Computed values

## ZB GaAs, substitutional chromium impurity at the gallium site, charge state 0, 3 unpaired spins
HSE06 (partly with r²SCAN force constants) + T-matrix results
remark: not checked against measurements; leaves out scattering by the defect's spin or reorientation; rough, as its electronic state depends on the k-points; rough, as an atom is too loosely held to be harmonic
frequency of the lowest phonon-scattering resonance, sharp or broad, determined from scattering phase shifts: 0.61 THz

## 3C-SiC, substitutional iron impurity at the carbon site, q = +2, 2 unpaired spins, Fe relaxed into an interstitial-vacancy-like geometry
HSE06 (partly with r²SCAN force constants) + T-matrix results
remark: not checked against measurements; the defect's scattering is probably a little low; a charged defect's resonance can depend on the cell's size; leaves out scattering by the defect's spin or reorientation; from a small supercell, whose images affect the defect strongly
frequency of the lowest phonon-scattering resonance, sharp or broad, determined from scattering phase shifts: 4.0 THz

## beta-Ga2O3, substitutional lanthanum impurity at the gallium site, charge-neutral, on the Ga(oct) sublattice
PBEsol (partly with r²SCAN force constants) + T-matrix results
remark: not checked against measurements
frequency of the lowest phonon-scattering resonance, sharp or broad, determined from scattering phase shifts: 1.3 THz

## monoclinic ZrO2, substitutional fluorine impurity at the oxygen site, O_3c site, charge state q = +1
r²SCAN + T-matrix results
remark: not checked against measurements; the defect's scattering is probably a little low; a charged defect's resonance can depend on the cell's size; the host's anharmonic force constants fit less well than usual
frequency of the lowest phonon-scattering resonance, sharp or broad, determined from scattering phase shifts: 9.7 THz

## cubic ZnSe, substitutional phosphorus impurity at the selenium site, charge state -1
HSE06 (partly with r²SCAN force constants) + T-matrix results
remark: not checked against measurements; the defect's scattering is probably a little low; a charged defect's resonance can depend on the cell's size
frequency of the lowest phonon-scattering resonance, sharp or broad, determined from scattering phase shifts: 2.9 THz

## zinc-blende BN, substitutional copper impurity at the boron site, charge state -1, 1 unpaired electron
HSE06 (partly with r²SCAN force constants) + T-matrix results
remark: not checked against measurements; the defect's scattering is probably a little low; a charged defect's resonance can depend on the cell's size; leaves out scattering by the defect's spin or reorientation; rough, as its electronic state depends on the k-points; the force constants are rough
frequency of the lowest phonon-scattering resonance, sharp or broad, determined from scattering phase shifts: 4.8 THz

## wurtzite AlN, substitutional arsenic impurity at the aluminum site, neutral charge state
PBEsol (partly with r²SCAN force constants) + T-matrix results
remark: not checked against measurements
frequency of the lowest phonon-scattering resonance, sharp or broad, determined from scattering phase shifts: 3.3 THz

## bromellite (BeO), substitutional zinc impurity at the beryllium site, neutral charge state
r²SCAN + T-matrix results
remark: not checked against measurements
frequency of the lowest phonon-scattering resonance, sharp or broad, determined from scattering phase shifts: 4.8 THz